Formula	System	Method	Result
aqueous [Hg(NH3)6]²⁺	octahedral, singlet	ωB97M-V/SMD//B3LYP-D4 with no outer waters	intrinsic atomic orbital charge on Hg 1.42 e; mean intrinsic atomic orbital charge per ammonia ligand 0.10 e; intrinsic atomic orbital charge on the most positive H 0.326 e
aqueous [Hg(NH3)2(H2O)3]²⁺	trigonal bipyramidal, singlet	ωB97M-V/SMD//B3LYP-D4 with no outer waters	intrinsic atomic orbital charge on Hg 1.39 e; mean intrinsic atomic orbital charge per ammonia ligand 0.27 e; mean intrinsic atomic orbital charge per water ligand 0.02 e; intrinsic atomic orbital charge on the most positive H 0.422 e